First-principles data

r2SCAN predicts that Ge on Ga's site next to a vacancy of Ga in wurtzite GaN [P63mc] (in its lowest form at each charge) (remark: not checked against measurements) has a (−/2−) double acceptor level above the valence band of 1.42 eV, a pressure dependence of the (-1/-2) level above E_V, d(E_T − E_V)/dP of 5 meV/GPa and a linear pressure coefficient of E_CBM − ε(-1/-2) of 31 meV/GPa. HSE06 at r2SCAN's lattice gives the C-Mg pair (C_Al–Mg_Al) in α-Al₂O₃ [R-3c] (charge 0, C1 symmetry, local vibrational mode: the 3rd highest of 3, mostly of atoms other than the defect's C) (remark: its lab check passed, but had no case like this) a wave number within the harmonic approximation of 1082 1/cm. ωB97X-D3(BJ) gives gaseous Co(O)H2⁺ (triplet, rearranged, cation of: dihydridooxocobalt) a ZPVE of 0.652 eV. r2SCAN gives Al migration by the interstitial mechanism in C [Fd-3m] (path: the lowest for long-range travel, charge +3) a migration barrier E_m of 1.88 eV.